{"formula": "Rb₂SbCl₆", "case": "thin film exposing the (111) face, about 12 Å thick, with Cs for the outermost Rb", "xc": "DFT (PBEsol)", "D(E) averaged from about 0.2 eV below to about 0.2 eV above E_F [states/eV per atom]": 0.377}
{"formula": "rhombohedral Ni₂Fe₃", "sg": "R-3m, no. 166", "case": "(0001)-oriented surface, 12.1 Å film", "xc": "DFT (PBEsol)", "D(E) averaged from about 0.2 eV below to about 0.2 eV above E_F [states/eV per atom]": 1.270, "degree of spin polarisation around E_F [%]": -73.03, "maximum spin magnetic moment on a single atom [μB]": 3.014}
{"formula": "rhombohedral PbGeCSi", "sg": "R3m, no. 160", "case": "(11-20)-oriented surface, 7.7 Å film", "xc": "DFT (PBEsol)", "remark": "doubtful", "D(E) averaged from about 0.2 eV below to about 0.2 eV above E_F [states/eV per atom]": 0.166}
{"formula": "orthorhombic NbTa", "sg": "Cmmm, no. 65", "case": "(010)-oriented surface, 9.3 Å film", "xc": "r2SCAN meta-GGA", "D(E) averaged from about 0.2 eV below to about 0.2 eV above E_F [states/eV per atom]": 1.268}
{"formula": "tetragonal MnCrTe₂", "sg": "P4/mmm, no. 123", "case": "(110)-oriented surface, 5.7 Å film", "xc": "DFT-LDA", "D(E) averaged from about 0.2 eV below to about 0.2 eV above E_F [states/eV per atom]": 0.653, "degree of spin polarisation around E_F [%]": 17.39, "maximum spin magnetic moment on a single atom [μB]": 4.438}
{"formula": "monoclinic WNbS₄", "sg": "Cm, no. 8", "case": "freestanding sheet, 1 layer", "xc": "DFT (PBE)", "D(E) averaged from about 0.2 eV below to about 0.2 eV above E_F [states/eV per atom]": 0.450}
{"formula": "monoclinic Zr₂SSe₂Te", "sg": "Pm, no. 6", "case": "freestanding sheet, 2 layers", "xc": "SCAN", "remark": "doubtful", "D(E) averaged from about 0.2 eV below to about 0.2 eV above E_F [states/eV per atom]": 0.082}
{"formula": "C49 zirconium disilicide", "case": "(001)-oriented surface, 9.2 Å film", "xc": "DFT-LDA", "D(E) averaged from about 0.2 eV below to about 0.2 eV above E_F [states/eV per atom]": 0.383}
{"formula": "rhombohedral CuAl", "sg": "R-3m, no. 166", "case": "(11-20)-oriented surface, 7.0 Å film", "xc": "DFT (PBE)", "D(E) averaged from about 0.2 eV below to about 0.2 eV above E_F [states/eV per atom]": 0.330}
{"formula": "TaTiSi4", "sg": "F222", "case": "(110) surface, 8.3 Å film", "xc": "DFT (PBE)", "D(E) averaged from about 0.2 eV below to about 0.2 eV above E_F [states/eV per atom]": 0.537}
{"formula": "tetragonal CuAg", "sg": "P4/nmm, no. 129", "case": "(110)-oriented surface, 4.0 Å film", "xc": "DFT (PBEsol)", "remark": "doubtful: the k-mesh, or the interpolation on it, may be too coarse", "D(E) averaged from about 0.2 eV below to about 0.2 eV above E_F [states/eV per atom]": 0.276}
{"formula": "YHg", "sg": "Pm-3m", "case": "(110) surface, 10.4 Å film", "xc": "DFT (PBEsol)", "D(E) averaged from about 0.2 eV below to about 0.2 eV above E_F [states/eV per atom]": 1.307}
{"formula": "G-phase Al₁₂Mn", "case": "(001)-oriented surface, 11.1 Å film", "xc": "DFT (PBEsol)", "D(E) averaged from about 0.2 eV below to about 0.2 eV above E_F [states/eV per atom]": 0.410}
{"formula": "quicksilver (Hg)", "case": "thin film exposing the (001) face, about 8 Å thick, with In for the outermost Hg", "xc": "r2SCAN meta-GGA", "remark": "doubtful", "D(E) averaged from about 0.2 eV below to about 0.2 eV above E_F [states/eV per atom]": 0.528}
{"formula": "monoclinic Ti₃ZrN₄", "sg": "C2/m, no. 12", "case": "(010)-oriented surface, 7.6 Å film", "xc": "DFT (PBE)", "D(E) averaged from about 0.2 eV below to about 0.2 eV above E_F [states/eV per atom]": 0.493}
{"formula": "monoclinic ZrHfN₂", "sg": "C2/m, no. 12", "case": "(010)-oriented surface, 4.8 Å film", "xc": "r2SCAN meta-GGA", "D(E) averaged from about 0.2 eV below to about 0.2 eV above E_F [states/eV per atom]": 0.610}
{"formula": "HfTiGe2", "sg": "Amm2", "case": "(010) surface, 3.8 Å film", "xc": "DFT (PBE)", "D(E) averaged from about 0.2 eV below to about 0.2 eV above E_F [states/eV per atom]": 1.204}
{"formula": "monoclinic MoNbS₄", "sg": "Cm, no. 8", "case": "freestanding sheet, 2 layers", "xc": "r2SCAN meta-GGA", "D(E) averaged from about 0.2 eV below to about 0.2 eV above E_F [states/eV per atom]": 0.445}
{"formula": "cubic BeAu", "sg": "P2₁3, no. 198", "case": "(001)-oriented surface, 7.0 Å film", "xc": "r2SCAN meta-GGA", "D(E) averaged from about 0.2 eV below to about 0.2 eV above E_F [states/eV per atom]": 0.288}
{"formula": "hexagonal NiPdSi", "sg": "P-62m, no. 189", "xc": "DFT (PBEsol)", "D(E) averaged from about 0.2 eV below to about 0.2 eV above E_F [states/eV per atom]": 0.251}
{"formula": "rock-salt indium(II) telluride", "case": "(001)-oriented surface, 9.4 Å film", "xc": "DFT (PBE)", "D(E) averaged from about 0.2 eV below to about 0.2 eV above E_F [states/eV per atom]": 0.434}
{"formula": "orthorhombic WGeSi", "sg": "Cmcm, no. 63", "case": "(001)-oriented surface, 11.6 Å film", "xc": "r²SCAN+rVV10", "D(E) averaged from about 0.2 eV below to about 0.2 eV above E_F [states/eV per atom]": 0.562}
{"formula": "Al₄Sr", "case": "thin film exposing the (100) face, about 9 Å thick, with La for the outermost Sr", "xc": "PW91", "remark": "doubtful", "D(E) averaged from about 0.2 eV below to about 0.2 eV above E_F [states/eV per atom]": 0.402}
{"formula": "HfWC", "sg": "P3m1", "xc": "DFT (PBEsol)", "D(E) averaged from about 0.2 eV below to about 0.2 eV above E_F [states/eV per atom]": 0.362, "Fermi velocity averaged over the Fermi surface [10⁵ m/s]": 2.247}